Calculated properties

We ran LAK with a full core hole on r2SCAN geometries on an O atom (neighbours Ga at 1.79 Å (which has 4 O), Ga at 1.84 Å (4 O), In at 2.23 Å (6 O)) in a-InGaZnO₄ model prepared by cooling at 3 K/ps (quenched sample no. 5, free of defects, convolved with a 1 eV broadening function, energies calibrated on the observed peak of ZnO) (remark: not checked against measurements; a learned potential made the glass) and found that its O K-edge absorption cross section at the 1st of 3 peaks is 0.81 Mb, its peak absorption cross section at the oxygen K edge (2nd peak out of 3) is 0.95 Mb and its O K-edge XAS peak height (absolute cross section, 3rd of 3 peaks) is 0.34 Mb. When an O atom (of a hydroxyl; neighbours Ga at 1.89 Å (which has 4 O), Ga at 1.92 Å (4 O); H at 0.982 Å; 0.98 Å from the defect) at interstitial H (charge +1; as a hydroxyl; nearest metals Ga at 2.4 Å, Ga at 2.5 Å, Ga at 2.6 Å, Zn at 2.9 Å and Zn at 3.1 Å) in amorphous GaZnO_x (Ga/Zn = 1/1) (1 eV line broadening, absolute energy scale set by the measured peak of ZnO) is calculated with r2SCAN with half a core hole (remark: not checked against measurements; a learned potential made the glass; includes a lasting rearrangement of the glass), the absorption cross-section at the only O K-edge peak is 1.56 Mb.